At the RS-DDH level, BaLa2HfO6 [R3] shows a calculated minimum vertical band gap of 6.472 eV.
At the HSEsol level, monoclinic Te$_{3}$SeO$_{8}$ [C2, #5] (at p = 8 GPa) shows a calculated minimum vertical band gap of 4.412 eV.
According to HSE06, GeGa2O4 [Ama2] (+1% biaxial strain in the (010) plane) has a calculated minimum vertical band gap of 4.721 eV.
At the PBEsol+D3 level, rhombohedral Ga$_{7}$P$_{3}$As$_{4}$ [R3m, #160] shows a calculated minimum vertical band gap of 0.930 eV.
At the PBEsol level, monoclinic magnesium cadmium oxide Mg$_{2}$CdO$_{3}$ [C2/c, #15] (lattice parameters set to Mg$_{2}$ZnO$_{3}$ values) shows a calculated minimum vertical band gap of 2.241 eV.
According to PBEsol, monoclinic sodium lead sulfide Na$_{2}$Pb$_{2}$S$_{3}$ [C2/m, #12] (ε_[001] = +1.5%, uniaxial) has a calculated minimum vertical band gap of 1.391 eV.
According to evGW0@r2SCAN, tetragonal silver copper aluminum telluride AgCuAl$_{2}$Te$_{4}$ [I$\bar{4}$, #82] (+2% isotropic strain within the (100) plane) has a calculated minimum vertical band gap of 1.966 eV.
At the HSE06 level, trigonal cesium silver rhodium chloride Cs$_{2}$AgRhCl$_{6}$ [P$\bar{3}$m1, #164] (-2% isotropic strain within the (10$\bar{1}$0) plane) shows a calculated minimum vertical band gap of 2.495 eV.
At the r2SCAN level, monoclinic GeClBr [C2/m, #12] shows a calculated minimum vertical band gap of 2.854 eV.
According to CAM-B3LYP, In5GaP4As2 [P3m1] has a calculated minimum vertical band gap of 3.034 eV.
According to r2SCAN, InTaO4 [C2/m] (on the lattice of InVO4) has a calculated minimum vertical band gap of 4.476 eV.
According to DD-PBE0, β-tellurium(VI) oxide has a calculated minimum vertical band gap of 3.216 eV.
According to PBEsol, tetragonal ZnAt$_{2}$ [P4$_{2}$/nmc, #137] has a calculated minimum vertical band gap of 1.225 eV.
At the HSE12s level, rhombohedral Mg$_{2}$TiGeSe$_{6}$ [R3, #146] shows a calculated minimum vertical band gap of 0.661 eV.
According to HSE06, rhombohedral CdB$_{2}$SiO$_{6}$ [R$\bar{3}$, #148] has a calculated minimum vertical band gap of 6.382 eV.
According to HSE06, tetragonal K$_{2}$SeO$_{4}$ (dipotassium selenate) [I4/mmm, #139] has a calculated minimum vertical band gap of 2.777 eV.
According to evGW0@r2SCAN, orthorhombic AgInSTe [I2$_{1}$2$_{1}$2$_{1}$, #24] has a calculated minimum vertical band gap of 1.160 eV.
At the HLE17 level, BeZnSe2 [I-42d] shows a calculated minimum vertical band gap of 3.442 eV.
At the SCAN0 level, monoclinic Mo$_{3}$S$_{3}$Se$_{2}$Te [Cm, #8] shows a calculated minimum vertical band gap of 2.652 eV.
According to r2SCAN, HfZrGe2O8 [I-4] has a calculated minimum vertical band gap of 4.863 eV.
At the AM05 level, monoclinic ordered SrZn$_{1.5}$Cd$_{0.5}$O$_{3}$ [C2, #5] shows a calculated minimum vertical band gap of 1.001 eV.
At the HSE06 level, AlNbO4 [I41md] (on the lattice of GaNbO4) shows a calculated minimum vertical band gap of 3.590 eV.
According to HSE06, tetragonal PbO$_{2}$ (plumbic oxide) [I4$_{1}$/amd, #141] (-3% isotropic strain within the (100) plane) has a calculated minimum vertical band gap of 1.755 eV.
According to DD-RSH-CAM, monoclinic lanthanum lutetium yttrium oxide LaLuY$_{2}$O$_{6}$ [Pm, #6] (ε_[100] = -0.5%, uniaxial) has a calculated minimum vertical band gap of 6.742 eV.
At the SCAN level, rhombohedral Cu$_{3}$TaS$_{3}$Te [R3m, #160] (under +2.25% shear between [0001] and [1$\bar{1}$00]) shows a calculated minimum vertical band gap of 2.231 eV.
According to HSE06, Na2MoO2Te2 [C2/c] has a calculated minimum vertical band gap of 1.831 eV, a VRH shear modulus G of 5.25 GPa, a Hill Young's modulus E$_{H}$ of 13.75 GPa, a polycrystalline Poisson's ratio ν (Hill average) of 0.309, an aggregate compressional wave velocity V$_{P}$ of 2.299 km s⁻¹ and a S-wave velocity of the polycrystalline material of 1.208 km s⁻¹.
According to HISS+SOC, rhombohedral Ga$_{3}$AlBP$_{5}$ [R3m, #160] has a calculated minimum vertical band gap of 1.983 eV.
At the r2SCAN level, monoclinic Cd$_{3}$Ga$_{3}$As$_{3}$SeS$_{2}$ [Cm, #8] shows a calculated minimum vertical band gap of 0.881 eV.
At the HISS level, Hg₄SSeTe₃Zn [Cm, monoclinic] (at the lattice parameters of CdHg₄SSeTe₃) shows a calculated minimum vertical band gap of 0.272 eV.
At the HSE06 level, rhombohedral calcium zinc sulfide Ca$_{2}$Zn$_{3}$S$_{5}$ [R3m, #160] shows a calculated minimum vertical band gap of 3.110 eV.
According to HSE06+D3(BJ), trigonal Sn$_{2}$HfS$_{3}$Se$_{3}$ [P3m1, #156] has a calculated minimum vertical band gap of 1.939 eV, a reciprocal of the direction-averaged inverse hole effective mass of 0.438 m₀, a VRH shear modulus G of 27.58 GPa, a Hill Young's modulus E$_{H}$ of 68.02 GPa, a stiffness matrix element C11 of 137.0 GPa and a stiffness matrix element C12 of 32.85 GPa.
At the vdW-DF-cx level, tetragonal AsOBr [P4/nmm, #129] (lattice parameters set to SbOBr values) shows a calculated minimum vertical band gap of 0.816 eV.